DFT results

## CNZr2 (Pmmn), 2/2 superlattice
r2SCAN results
calculated electronic band gap: 0.0 eV

## Gd2B3C2 (Cmmm)
HSE06 results
calculated electronic band gap: 0.0 eV